DFT results

## Mg<sub>3</sub>SSe<sub>2</sub> [Immm, #71]
PET-MAD-S 1.6 (machine-learned potential) results
volume: 19.6 Å³ per atom

## Ta<sub>2</sub>VN<sub>3</sub> [P6<sub>3</sub>/mmc, #194]
PET-MAD-S 1.6 (machine-learned potential) results
bulk modulus: 301 GPa

## RbCrS<sub>2</sub> [R3m, #160], (10-10) biaxial strain, ε = +1%
LDA results
net moment: 0.75 μB per atom

## CrPb<sub>2</sub> [P6<sub>4</sub>22, #181]
PBEsol results
volume: 24.5 Å³ per atom

## W<sub>2</sub>O<sub>2</sub>Cl<sub>3</sub>F<sub>3</sub> [Pm, #6]
rVV10 results
volume: 20.2 Å³ per atom

## CsK<sub>2</sub>LaI<sub>6</sub> [R3, #146]
mBEEF results
remark: doubtful
hole mass (harmonic mean over directions): 5.727 m_e

## Hg<sub>3</sub>Zn<sub>2</sub>Te<sub>5</sub> [I-4m2, #119], -2.4% uniaxial strain parallel to [001]
HSE06 results
calculated band gap: 0.71 eV

## Hf<sub>2</sub>Ta<sub>3</sub>VC<sub>6</sub> [P-3m1, #164]
HISS+SOC results
calculated band gap: 0.00 eV

## CsMgAs [P4/nmm, #129]
LMBJ results
remark: doubtful
hole mass (harmonic mean over directions): 0.900 m_e

## ScAgSeTe [R-3m, #166]
PET-OMat-S (machine-learned potential) results
remark: without LO-TO splitting
top optical phonon: 212 cm⁻¹

## CdHg<sub>2</sub>Zn<sub>2</sub>Te<sub>5</sub> [R3m, #160]
PET-OMAD-S (machine-learned potential) results
volume: 31.9 Å³ per atom

## Fe<sub>2</sub>AlB<sub>2</sub> MAB phase
HSE06 results
energy of formation: -0.15 eV per atom

## zinc hexafluorotitanate [P-1, #2]
DD-r2SCANH results
calculated band gap: 9.41 eV

## titanium monoselenide [P6<sub>3</sub>/mmc, #194]
PBEsol+D3(BJ) results
density of states within about 0.2 eV of the Fermi level: 0.498 states/eV per atom
mean Fermi velocity: 2.571 10⁵ m/s

## Cs4Na2Li2TeSe3 [Fmm2]
r2SCAN results
remark: without LO-TO splitting
top optical phonon: 282 cm⁻¹

## Ru<sub>2</sub>Cu<sub>2</sub>Co [Immm, #71]
PET-OMat-S (machine-learned potential) results
volume: 12.5 Å³ per atom